Computed values

GaPdSr (space group P-6m2)
functional: r²SCAN+SOC
E_f: -0.7 eV/atom

GeSi₁₁ (space group P3m1)
functional: HSE
remark: doubtful: it includes the strain energy of another functional's geometry
E_f: 0.0 eV/atom

CuAgV₂ (space group P4mm)
functional: HSE
remark: doubtful: it includes the strain energy of another functional's geometry
E_f: 0.2 eV/atom

ordered TiPtSn₀.₇₅Si₀.₂₅ (space group Pmm2)
functional: GGA-PBEsol
E_f: -0.9 eV/atom

CaZn3Al (space group I4mm)
functional: r²SCAN+rVV10
E_f: -0.2 eV/atom

ordered Sr₂.₅Ca₀.₅GeO (space group I4/mmm)
functional: r²SCAN+rVV10
E_f: -1.6 eV/atom

VAgGe (space group P4/nmm)
functional: HSE
E_f: 0.1 eV/atom

NiIrW₂ (space group P4/mmm)
functional: MS-PBEl
E_f: -0.1 eV/atom

Fe2P-type Pt₂Ge
functional: r²SCAN+rVV10
remark: doubtful: it includes the strain energy of another functional's geometry
E_f: -0.4 eV/atom

BiZn₂Ba₂SbF₂ (space group P4mm)
functional: MS0
E_f: -1.8 eV/atom

Ag₂SrTe₂ (space group P-3m1)
functional: SCAN
remark: doubtful: it includes the strain energy of another functional's geometry
E_f: -0.8 eV/atom

NbTa₄VC₆ (space group P-3m1)
functional: LDA
remark: doubtful: it includes the strain energy of another functional's geometry
E_f: -0.6 eV/atom

W₂Si (space group P-3m1)
functional: SevenNet-0 (machine-learned potential)
E_f: -0.2 eV/atom

Mo2Si (space group I4/mmm)
functional: r²SCAN
E_f: -0.2 eV/atom

Li₃Zn (space group I4/mmm)
functional: HSE
remark: doubtful: it includes the strain energy of another functional's geometry
E_f: -0.1 eV/atom

Ta₆C₃N (space group R3)
functional: HSE
remark: doubtful: it includes the strain energy of another functional's geometry
E_f: -0.8 eV/atom

BeCd₃S₂Te₂ (space group R3m)
functional: PET-OMAD-S (machine-learned potential)
E_f: -0.5 eV/atom

Ta2Mo2CN3 (space group Pm)
functional: r²SCAN
E_f: -0.8 eV/atom

ordered Ga₂S₂Te₀.₅Se₀.₅ (space group Imm2)
functional: LAK
remark: doubtful: it includes the strain energy of another functional's geometry
E_f: -0.8 eV/atom

Sc2PdAu3 (space group P4mm)
functional: OFR2
E_f: -0.9 eV/atom

CuCdY (space group I4mm)
functional: LDA
E_f: -0.2 eV/atom

WTaAl2 (space group Cmmm)
functional: LDA
E_f: -0.1 eV/atom

NiGeO₃ (space group R-3)
functional: HSE
E_f: -1.6 eV/atom

ordered ZnAl₀.₇₅Ga₀.₂₅AsO (space group P1)
functional: GGA-PBEsol
E_f: -0.9 eV/atom

Au₄V (space group I4/m)
functional: HSE
remark: not the ground state
E_f: -0.2 eV/atom

ordered TaSi₀.₅Ge₁.₅ (space group P3m1)
functional: r²SCAN
E_f: 0.7 eV/atom

BiNaKRb (space group F-43m)
functional: LDA
E_f: -0.4 eV/atom

Ca₃SbBrCl₂ (space group P4/mmm)
functional: rVV10
E_f: -2.0 eV/atom

Ge₄Sn₂SeTe₅ (space group P3m1)
functional: GGA-PBEsol
E_f: -0.2 eV/atom

Cs2SeN2 (space group R-3m)
functional: GGA-PBEsol
E_f: -0.7 eV/atom

ZrHfZn (space group I4mm)
functional: PET-MAD-S 1.6 (machine-learned potential)
E_f: -0.2 eV/atom

La₂Sr₂O₂S₃ (space group C2/m)
functional: r²SCAN+D3(BJ)-ATM
remark: doubtful: it includes the strain energy of another functional's geometry
E_f: -2.9 eV/atom